Simulation summary

reaction [Cu(H2O)6]²⁺ + CH4N2S ⇌ [Cu(CH4N2S)(H2O)5]²⁺ + H2O in aqueous solution, ligand, in any protonation state: thiourea / PBE0-D3(BJ)/SMD//B3LYP-D4 with 12 explicit outer waters (remark: the same calculation in ωB97M-V/SMD missed its lab check; the method's mean absolute error on like measurements is 2.2 log units; a structure keeps a stray imaginary mode) / lg K for complex formation at 25 °C 3.9
the aqueous equilibrium [Sn(H2O)5]²⁺ + HPO4²⁻ ⇌ [Sn(HPO4)(H2O)3] + 2 H2O, ligand, in any protonation state: phosphate / r²SCAN-D4/SMD//B3LYP-D4 with no outer waters (remark: the same calculation in ωB97M-V/SMD missed its lab check; the method's mean absolute error on like measurements is 8.8 log units) / lg K for complex formation at 25 °C 21.8
the aqueous equilibrium [La(H2O)9]³⁺ + C6H5O7³⁻ ⇌ [La(C6H5O7)(H2O)6] + 3 H2O, ligand, in any protonation state: citrate / LC-ωPBE-D3(BJ)/SMD//B3LYP-D4 with no outer waters (remark: the same calculation in ωB97M-V/SMD missed its lab check; the method's mean absolute error on like measurements is 8.8 log units) / lg K for complex formation at 25 °C 16.3
reaction [PbF(H2O)3]⁺ + F⁻ ⇌ [PbF2(H2O)] + 2 H2O in aqueous solution / LC-ωPBE-D3(BJ)/SMD//B3LYP-D4 with no outer waters (remark: the same calculation in ωB97M-V/SMD missed its lab check; the method's mean absolute error on like measurements is 8.8 log units) / lg K for complex formation at 25 °C 14.6
formation of [In(C2H7NO)2(H2O)2]³⁺ from [In(C2H7NO)(H2O)4]³⁺ and C2H7NO in aqueous solution with release of 2 H2O, ligand, in any protonation state: ethanolamine / LC-ωPBE-D3(BJ)/SMD//B3LYP-D4 with no outer waters (remark: the same calculation in ωB97M-V/SMD missed its lab check; the method's mean absolute error on like measurements is 8.8 log units) / lg K for complex formation at 25 °C 9.6
the aqueous equilibrium [Zn(H2O)6]²⁺ + P2O7⁴⁻ ⇌ [Zn(P2O7)(H2O)4]²⁻ + 2 H2O, ligand, in any protonation state: pyrophosphate / PBE0-D3(BJ)/SMD//B3LYP-D4 with 12 explicit outer waters (remark: the same calculation in ωB97M-V/SMD missed its lab check; the method's mean absolute error on like measurements is 2.2 log units) / lg K for complex formation at 25 °C 13.2
the aqueous equilibrium [Au(H2O)4]³⁺ + CH2N5⁻ ⇌ [Au(CH3N5)(OH)(H2O)2]²⁺ + H2O, ligand, in any protonation state: 5-aminotetrazolate / LC-ωPBE-D3(BJ)/SMD//B3LYP-D4 with no outer waters (remark: the same calculation in ωB97M-V/SMD missed its lab check; the method's mean absolute error on like measurements is 8.8 log units) / lg K for complex formation at 25 °C 40.8
formation of dissolved [Cu(C4H4O5)(H2O)5] from [Cu(H2O)6]²⁺ and C4H4O5²⁻ in water with release of H2O, ligand, in any protonation state: L-malate / ωB97M-V/C-PCM//B3LYP-D4 with no outer waters (remark: the same calculation in ωB97M-V/SMD missed its lab check) / lg K for complex formation at 25 °C 21.3
Br⁻ coordination to aqueous [AuBr3(H2O)] forming [AuBr4]⁻ with loss of H2O / ωB97M-V/SMD//B3LYP-D4 with 12 explicit outer waters (remark: this method missed its lab check; the method's mean absolute error on like measurements is 1.8 log units) / lg K for complex formation at 25 °C 6.7 / standard reaction free energy ΔG° at 25 °C -38.0 kJ mol⁻¹
[Sc(H2O)7]^3+ + NH2OH <=> [Sc(NH2OH)(H2O)6]^3+ + H2O (aqueous), ligand, in any protonation state: hydroxylamine / ωB97M-V/C-PCM//B3LYP-D4 with no outer waters (remark: the same calculation in ωB97M-V/SMD missed its lab check) / lg K for complex formation at 25 °C 6.7
aqueous equilibrium [Hf(H2O)8]⁴⁺ + F⁻ ⇌ [HfF(H2O)7]³⁺ + H2O / r²SCAN-D4/SMD//B3LYP-D4 with no outer waters (remark: the same calculation in ωB97M-V/SMD missed its lab check; the method's mean absolute error on like measurements is 8.8 log units) / lg K for complex formation at 25 °C 29.3
reaction [Cu(H2O)4]⁺ + C4H4NO2⁻ ⇌ [Cu(C4H4NO2)(H2O)] + 3 H2O in aqueous solution, ligand, in any protonation state: succinimidate / LC-ωPBE-D3(BJ)/SMD//B3LYP-D4 with no outer waters (remark: the same calculation in ωB97M-V/SMD missed its lab check; the method's mean absolute error on like measurements is 8.8 log units) / lg K for complex formation at 25 °C 14.5
C3H5O3⁻ binding to [Al(H2O)6]³⁺ in water to give [Al(C3H5O3)(H2O)4]²⁺ with release of 2 H2O, ligand, in any protonation state: L-lactate / LC-ωPBE-D3(BJ)/SMD//B3LYP-D4 with no outer waters (remark: the same calculation in ωB97M-V/SMD missed its lab check; the method's mean absolute error on like measurements is 8.8 log units) / lg K for complex formation at 25 °C 13.1
C5H7O2⁻ binding to [In(H2O)6]³⁺ in water to give [In(C5H7O2)(H2O)4]²⁺ with release of 2 H2O, ligand, in any protonation state: acetylacetonate / PBE0-D3(BJ)/SMD//B3LYP-D4 with 12 explicit outer waters (remark: the same calculation in ωB97M-V/SMD missed its lab check; the method's mean absolute error on like measurements is 2.2 log units) / lg K for complex formation at 25 °C 12.5
[Y(H2O)8]^3+ + NH3 <=> [Y(NH3)(H2O)7]^3+ + H2O (aqueous) / PBE0-D3(BJ)/SMD//B3LYP-D4 with 12 explicit outer waters (remark: the same calculation in ωB97M-V/SMD missed its lab check; the method's mean absolute error on like measurements is 2.2 log units) / lg K for complex formation at 25 °C 2.5
C6H5O3⁻ binding to [Ga(H2O)6]³⁺ in water to give [Ga(C6H5O3)(H2O)4]²⁺ with release of 2 H2O, ligand, in any protonation state: maltolate / ωB97M-V/SMD//B3LYP-D4 with no outer waters (remark: this method missed its lab check; the method's mean absolute error on like measurements is 8.1 log units) / lg K for complex formation at 25 °C 26.9 / standard reaction free energy ΔG° at 25 °C -153.8 kJ mol⁻¹